Calculations on ordered AlSb0.5P0.5 in I-42d with r2SCAN+rVV10 yield a lattice thermal conductivity along the most conductive direction at 300 K (BTE, r2SCAN) of 32.69 W/(m·K).

Calculations on AlInNa2Te4 in I-4 with HSE06, with r2SCAN's spin-orbit correction yield a calculated absorber energy bandgap (E_g) in the photodiode of 2.38 eV.

With r²SCAN, we obtain for IrY2Ge in P2_1/m a bulk elastic modulus of 96 GPa.

Calculations on AgCoF6 in P-1 (temperature: 550) with Boltzmann equation in r2SCAN+U yield an average phonon linewidth-to-frequency ratio at 550 K from the Boltzmann transport equation with r2SCAN+U of 7.80 % and a coherence fraction κ_C/κ_L at 550 K (r2SCAN+U, BTE) of 21.06 %.